Calculated properties

r2SCAN+rVV10 run on GaB2Sb2P (space group Amm2, orthorhombic) finished: ΔH_f = 0.62 eV/atom
RPBE run on SrHCl (strontium hydride chloride) (space group P6_3/mmc, hexagonal) finished: ΔH_f = -1.44 eV/atom
PET-OMAD-S (machine-learned potential) run on HfSSe, two-dimensional crystal finished: ΔH_f = -1.45 eV/atom
GGA-PBE run on Nb3AsP2 (space group Cm, monoclinic), Cm-type order, 42% pairs of dissimilar atoms finished: ΔH_f = -0.90 eV/atom
GGA-PBE run on Hg2SSe (space group P-4m2, tetragonal) (remark: doubtful) finished: ΔH_f = -0.16 eV/atom
PET-OMat-S (machine-learned potential) run on AlGaIn2N4 (space group P3m1, trigonal), P3m1-type order, 30% pairs of dissimilar atoms finished: ΔH_f = -0.38 eV/atom
PET-OMat-S (machine-learned potential) run on LiSbTe2 (space group R-3m, rhombohedral) finished: ΔH_f = -0.45 eV/atom
BLYP run on Sn2GeSeTe2 (space group P-3m1, trigonal) finished: ΔH_f = -0.23 eV/atom
GGA-PBE run on Zr4Se7S, two-dimensional crystal (remark: doubtful: it includes the strain energy of another functional's geometry) finished: ΔH_f = -1.27 eV/atom
r²SCAN run on Al6P3As2Sb (space group Cm, monoclinic) finished: ΔH_f = -0.59 eV/atom
GGA-PBE run on In6PAs5 (space group P3m1, trigonal) finished: ΔH_f = -0.24 eV/atom
MACE-MPA-0 (machine-learned potential) run on Ir6ZrBaSi4 (space group P6/mmm, hexagonal) finished: ΔH_f = -0.62 eV/atom